First-principles data

We ran PBEsol+D3 on a gallium monoarsenide(0001) slab [#166] (t_film = 20.0 Å) and found that its calculated bandgap energy is 0.00 eV. In experiments on bulk GaAs (phase not stated), the band gap is 1.42 eV (298 K, direct, intrinsic).
When a neutral O interstitial in AlBN2 [Cm] (32-atom cell, from the pure elements) is calculated with LDA (remark: doubtful: it includes the strain energy of another functional's geometry), the defect formation energy is -0.74 eV.
When a modified-fluorite ruthenia(110) slab (t_film = 3.4 Å) is calculated with r2SCAN (remark: doubtful: it includes the strain energy of another functional's geometry), the E_surf is 1.63 J m⁻².
When TaScB4 [#47] is calculated with MACE-MPA-0 (machine-learned potential), the enthalpy of formation is -0.87 eV/atom.